Simulation summary

Boltzmann equation in the hybrid HSE06 predicts that BeAl4S7 (C2/m, No. 12) has a coherence fraction κ_C/κ_L at 300 K (HSE06, BTE) of 18.94 %, a HSE06 Boltzmann-transport lattice thermal conductivity anisotropy (highest/lowest direction) at 300 K of 2.11, a phonon thermal conductivity κ_ph in the direction where it is lowest, from the Boltzmann equation with HSE06 at 300 K of 2.23 W/(m K), a phonon ⟨Γ/ω⟩ at 300 K (HSE06, BTE) of 3.49 % and a Tr(κ_ph)/3 at 300 K at the HSE06 level of 3.3 W/(m K). DFT-PBEsol predicts that the (11-20) Mo4N3H surface (P63/mmc, No. 194) has an electron work function of 4.4 eV.